First-principles data

Task: estimate the PBEsol with the coupling to phonons result for tetragonal Na3Ra5Pt [I4mm, No. 107].
Answer: linear specific heat coefficient 12.96 mJ/(mol K²)

Q: What does r2SCAN+rVV10 with independent particles and HSE06's gap, where absorption reaches 1 per μm give for Ruddlesden-Popper Ba2ZrS4 (remark: by direct transitions alone, 0.31 eV above the indirect gap)?
A: The photon energy at which the absorption coefficient reaches 1 μm⁻¹ is 1.67 eV.

Q: What does DFT-r2SCAN give for cubic Ca3B2N4 [Pm-3m, No. 221]?
A: The net magnetic moment μ is 0.00 μ_B/atom.

Q: What does DFT-r2SCAN give for cubic KInH3 [Pm-3m, No. 221]?
A: The theoretical density is 3.47 g/cm³, the decomposition energy (negative if stable) is 149 meV atom⁻¹, the cohesive energy is 2.09 eV per atom and the DOS(EF) is 0.12 per eV per atom.

Task: estimate the linear response in PBEsol result for Rh2HgBi3 [Fmm2].
Answer: λep 0.45

Task: estimate the DFT-r2SCAN result for rhombohedral RbAuF2 [R-3m, No. 166].
Answer: electronic dielectric constant 2.37, wavenumber of the lowest optical phonon at the Γ point 83 cm^-1 and highest optical phonon frequency for q → 0 including the nonanalytic term 571 cm^-1

Task: estimate the DFT-r2SCAN result for CaTi2N3 [P-3m1].
Answer: formation enthalpy -1.71 eV per atom

Q: What does anisotropic Eliashberg theory in PBEsol give for rhombohedral BaCu2Ga [R-3m, No. 166]?
A: The superconducting transition temperature from anisotropic Eliashberg theory is 1.1 K.